Task: estimate the HSE06 on r2SCAN geometries result for an O atom (bonded to 1 Ga and 2 Zn; 2.63 Å from the defect) at interstitial H (charge -1; as H on metal; nearest metals Zn at 1.7 Å, Zn at 1.7 Å, Ga at 2.8 Å, Ga at 3.0 Å and Ga at 3.4 Å) in amorphous multicomponent oxide with In, Ga and Zn cations in a mole ratio of 1:3:2 (remark: such values missed their lab check; a learned potential made the glass; usually not the lowest form at this charge; the sign means little, as η is near 1).
Answer: ¹⁷O QCC (C_Q) 4.56 MHz

Task: estimate the r²SCAN result for an O atom (bonded to 2 In and 2 Zn; 1.86 Å from the defect) at interstitial H (charge +1; as a hydroxyl; nearest metals Zn at 2.5 Å, In at 2.5 Å, In at 2.7 Å, In at 2.7 Å and In at 2.8 Å) in indium zinc oxide (amorphous, 1 In per 2 Zn) (remark: such values missed their lab check; a learned potential made the glass).
Answer: ¹⁷O QCC (C_Q) -3.12 MHz and η (EFG) 0.30

Q: What does HSE06 at r2SCAN's lattice give for the C_O–C_O pair in monoclinic HfO2 [P2_1/c] (charge +2, at a 3-fold site of O, C1 symmetry, local vibrational mode: the only one, mainly a stretch of C-C) (remark: its lab check passed, but had no case like this)?
A: The harmonic vibrational frequency is 1965 1/cm.

Q: What does ωB97M-V//ωB97X-D3(BJ) give for electron-impact ion-pair formation from gas-phase MoSCl giving MoCl⁺ and S⁻ (remark: not checked against measurements; unsure, as CCSD(T) disagrees)?
A: The minimum energy thermochemically required for the reaction at 0 K is 10.11 eV.

Q: What does transition-state theory on r2SCAN+rVV10 give for the reaction Ru(tmm)(CO)3 → Ru(tmm)(CO)2* + CO* (Ru(tmm)(CO)3 = tricarbonyl(trimethylenemethane)ruthenium) at a full inhibitor layer of trimethoxy(propyl)silane (bound by Si(nPr)(OMe)3 → SiC5H13O2* + CH2O* + ½ H2; 2.0 per nm²) on bare tungsten(110) (10 Pa gas pressure, 1.48 nm² cell) (remark: not checked against measurements; from a constrained structure, not a true saddle; other bonds change too; the inhibitors move aside, over an unknown barrier; the top may be a constrained point on the way into the layer; with estimated vibrations)?
A: The Arrhenius activation energy at 250 °C, relative to the adsorbed state is 1.42 eV, the log10 of the pre-exponential factor for the reaction from the adsorbed state in s⁻¹ at 250 °C is 10.3, the log10 of the rate constant from the adsorbed state in s⁻¹ at 250 °C is -3.4 and the log10 of the forward rate per site in s⁻¹ at 250 °C, ignoring the reverse reaction is -11.3.

Task: estimate the r2SCAN+rVV10 result for the band of the symmetric Ge-H stretch of GeH3 bonded to Ge (one mode per cell) at the reacting site after the step GeH4(g) → GeH3* + H* (at the two atoms of one dimer (bare Ge and bare Ge)) on otherwise H-covered Si(001)-2×1 (2.4 nm² cell) (remark: not checked against measurements; this method's intensities are noisy on Si and Ge, and weak ones by twofold or more; the product may have lower forms).
Answer: IIR per cell (E ⊥ surface) 28 km/mol

Task: estimate the PBEsol + Boltzmann transport with a constant mean free path result for SrIr2B2 [Fddd] (r2SCAN-relaxed structure, a < b < c) (remark: not checked against measurements).
Answer: transverse orbital magnetoresistance ratio averaged over three axes for field times mean free path of 100 T nm 2.1 %, transverse orbital magnetoresistance ratio averaged over three axes for field times mean free path of 1000 T nm 62 %, longitudinal orbital MR (three-axis average, field × mean free path = 100 T nm) 0.94 % and longitudinal orbital MR (three-axis average, field × mean free path = 1000 T nm) 17 %

Q: What does scalar-relativistic r2SCAN give for an isolated pair of neutral Se and Rb atoms (lowest electronic state found, relative to the separate atoms) (remark: not checked against measurements)?
A: The potential energy of interaction with the atoms 0.3 Å apart is 8080.4 eV, the potential energy of interaction with the atoms 0.35 Å apart is 5458.2 eV, the potential energy of interaction with the atoms 0.4 Å apart is 3796.0 eV, the potential energy of interaction with the atoms 0.45 Å apart is 2710.7 eV, the potential energy of interaction with the atoms 0.5 Å apart is 2005.5 eV and the potential energy of interaction with the atoms 0.6 Å apart is 1115.0 eV.